Calculated properties

RuSi (space group Pm-3m), Re on Si's site by DFT (r2SCAN) → partial charge on rhenium from Bader analysis 0.37 e, atomic magnetic moment of rhenium 1.42 μB, relaxation volume ΔV_rel 6.3 Å^3, minimum Re-Ru distance 2.58 Å, minimum Re-Si distance 2.91 Å
substitutional Re on the Ta site in amorphous TaB2, avg. over sites by DFT (r2SCAN) (remark: a learned potential made the glass) → atoms-in-molecules (AIM) charge on Re 0.32 e, volume assigned to rhenium by Bader partitioning of the charge density 15.0 Å^3, on-site magnetic moment of Re 0 μB, first-neighbour distance of the Re atom 2.17 Å
Mo3Al (space group Pm-3n, cubic), vacancy-mediated Re diffusion, Mo-site substitutional–vacancy pair, vacancy also on the Mo site by DFT (r2SCAN) → QB(Re, TS) from Bader charge analysis -1.48 e, m_Re at the TS 0 μB, V_rel (saddle point) -1.3 Å^3, minimum Re-Mo distance at the transition state 2.45 Å, minimum Re-Al distance at the transition state 2.69 Å
Ti2CN (space group I41/amd, tetragonal), Re-for-Ti substitution, chemically ordered alloy by DFT (r2SCAN) → partial charge on rhenium from Bader analysis 1.34 e, atomic magnetic moment of rhenium 0 μB, relaxation volume ΔV_rel 0.1 Å^3, minimum Re-C distance 2.04 Å, minimum Re-N distance 2.16 Å